Computed values

[TASK] interstitial F near the interface of amorphous HfO2 on amorphous InGaZn4O7, 0.4 Å into the amorphous InGaZn4O7 from interface 2, bonded to 2 Hf at charge +1, bonded to 1 Hf at charge -1 (remark: one site in one model; a metastable level in HSE06; the glass itself may hold the carrier; includes a wider rearrangement of the stack; involves a charge at which the stack's own anions bond to each other; the defect moves or rebonds away from this site; not converged with the cell's size; the same calculation in HSE06 missed its lab check): transition level above valence band of amorphous InGaZn4O7 (+1/0) = 1.39 eV
[HSE] interstitial Ga near the interface of amorphous Al2O3 on amorphous InGaZn4O7, 4.6 Å into the amorphous Al2O3 from interface 2, bonded to 4 O at charge +3, bonded to 1 O at charge +1 (remark: one site in one model; a metastable level; this method missed its lab check): transition level above valence band of amorphous InGaZn4O7 (+2/+1) = 2.41 eV, transition level below conduction band of amorphous InGaZn4O7 (+2/+1) = 0.06 eV, transition level above valence band of amorphous Al2O3 (+2/+1) = 2.26 eV, transition level below conduction band of amorphous Al2O3 (+2/+1) = 3.18 eV